Computed values

When the (010) surface of FeB-type YNi (4.1 Å film) is calculated with DFT (PBEsol) (remark: doubtful), the work function φ is 3.22 eV.
We ran DFT (PBE) on the (110) surface of inverse Heusler Fe2NiSi (3.9 Å film) and found that its work function φ is 4.59 eV.
When the (0001) surface of hexagonal chromium disilicide (4.2 Å film) is calculated with r2SCAN meta-GGA (remark: doubtful), the work function φ is 4.32 eV. As measured, CrSi2 (P6222) has a work function of 3.9 eV (approximate mid-value of reported values).
When neutral antisite sulfur on the selenium sublattice (S_Se) in a sheet of ZrSnS2Se2 (36-atom cell) is calculated with DFT (PBE), the work function φ is 6.23 eV.
When the (100) surface of BaMgSi [P4/nmm, tetragonal] (9.2 Å film) is calculated with DFT (PBEsol), the work function φ is 2.55 eV.
We ran r2SCAN meta-GGA on the (110) surface of FeTi2S2Se2 [C2/m, monoclinic] (9.7 Å film) (remark: doubtful) and found that its work function φ is 4.83 eV.
When antimony-site tin (Sn_Sb) in a sheet of InSbSe2Te (14.3% Sn) is calculated with DFT (PBEsol) (remark: doubtful), the work function φ is 5.13 eV.
We ran DFT-LDA on the (111) surface of silver (4.8 Å film) and found that its work function φ is 4.96 eV. In the lab, it shows a work function of 4.42 eV (single crystal, (111) face).